Computed values

crystal & theory & n-type barrier height [eV] \\
\hline
Cu(111) on YVO4(110) (zircon structure) & r2SCAN+rVV10 with HSE06 band edges & 0.37 \\